Computed values

Cs1 F6 Fe1 (space group Cmmm, orthorhombic), (131) face
functional: r2SCAN+U
surface energy: 0.12 J/m2